Simulation summary

bare ruthenium (0001) substrate, band of the rock of CH3 bonded to N (2 modes per cell) at the reacting site after the step NMe2* → NMe* + CH3* (earlier: NMe2 is adsorbed alone), A$_{cell}$ = 1.0 nm² by DFT-PBEsol (remark: not checked against measurements; the product may have lower forms) -> infrared intensity per cell for polarization perpendicular to the surface 0.0 km/mol
hydroxylated monoclinic ZrO2(-111), with 4.5 bridging OH per nm², intact adsorbed Sn(NMe2)4, coverage 0.75 per nm² by r2SCAN on r2SCAN+rVV10 geometries (remark: a bond of the surface opens) -> change in vacuum level on adsorption (after minus before) -0.05 eV
Ru(C6H6)(chd) adsorbed on Al-terminated RuAl(100) precovered with 1.9 CH3CH(CH2)CH3 per nm², 1.61 nm² cell, chd: 1,3-cyclohexadiene by r2SCAN+rVV10//rev-vdW-DF2 (remark: the same calculation in rev-vdW-DF2 missed its lab check on clean surfaces) -> adsorbate binding energy (negative = attractive) -0.67 eV
α-cristobalite SiO$_2$(101) slab with 4.9 single Si–OH groups per square nanometer of surface, reaction La-O-H* + TiCl4 → La-O-TiCl3* + HCl (next cycle's ligand exchange; following O-H* + LaCp3 → O-La(C5H5)2* + CpH and then O-La(C5H5)2* + H2O → O-La(C5H5)(OH)* + CpH and then O-La(C5H5)(OH)* + H2O → O-La(OH)2* + CpH; the grafted La is bonded to two O and two OH of the surface), lateral cell size 1.63 nm² by r2SCAN+rVV10 (remark: the starting surface has a lower form) -> saddle-point distance R(H···Cl) of the bond formed in the reaction 1.61 Å, saddle-point distance R(Ti···O) of the bond formed in the reaction 1.77 Å, saddle-point distance R(O···H) of the bond broken in the reaction 1.15 Å, saddle-point distance R(Ti···Cl) of the bond broken in the reaction 3.26 Å